formula	case	functional	remark	result
decomposition of surface-bound H2O to surface-bound OH and H on Mo(321) with 2.7 coadsorbed CH2CHCH2 per nm²	simulation cell of 1.11 nm² in the surface plane	rev-vdW-DF2	this method missed its lab check on clean surfaces' barriers; any barrier to entering the layer is left out	transition-state energy referenced to the vapor-phase reactant -0.31 eV
the reaction CH3CH2I* → CH3CHI* + H* on Ir(111) precovered with 7.8 CO per nm²	1.03 nm² cell	rev-vdW-DF2	this method missed its lab check on clean surfaces' barriers; the barrier may be too high, as the path starts above the reactants' lowest state; the layer rearranges into a higher form than its reference, and a lower one may exist	transition-state energy referenced to the vapor-phase reactant 0.74 eV; difference in gas-referenced transition-state energy between the covered and clean surfaces (covered − clean) 1.11 eV
surface reaction Si2H6_ad → SiH3SiH2_ad + H_ad on Si-terminated Mo3Si(110) in the presence of 17.0 coadsorbed O per nm²	simulation cell of 1.35 nm² in the surface plane	rev-vdW-DF2	this method missed its lab check on clean surfaces' barriers; the layer has a lower arrangement that the search missed; the barrier may be too high, as the path starts above the reactants' lowest state; the surface itself rearranges; counts from the reactant's rearranged layer; the top may be too high, as its layer is in a higher form than the reactant's; the search may have missed a lower arrangement of the layer; may include a further rebuilding of the surface	transition-state energy referenced to the vapor-phase reactant 3.68 eV
elementary step Co(CO)3(NO)* → Co(CO)3* + NO* on CoSi(100) (Co/Si termination) precovered with 4.3 I per nm²	simulation cell of 1.17 nm² in the surface plane	r2SCAN+rVV10//rev-vdW-DF2	the same calculation in rev-vdW-DF2 missed its lab check on clean surfaces' barriers; any barrier to entering the layer is left out; the slab's lower magnetic state isn't used	transition-state energy referenced to the vapor-phase reactant -1.52 eV